Computed values

* the reaction SiH3CH3* → CH3* + SiH3* on Si-terminated IrSi(011) (axes b < a < c) precovered with 8.9 CH3 per nm², 1.57 nm² cell: rev-vdW-DF2 (remark: not checked against measurements; the layer rearranges into a lower form than its reference; the layer has a lower arrangement that the search missed) reaction energy (each species adsorbed separately) 0.21 eV
* Ag/Au(111) (single adatom): r²SCAN+rVV10 distance to the nearest Au atom (at the easiest hop's saddle) 2.65 Å, height above the clean surface's outermost atom (at the easiest hop's saddle) 2.04 Å, Bader charge (at the easiest hop's saddle) 0.26 e, magnitude of its Hirshfeld spin moment (at the easiest hop's saddle) 0.00 μB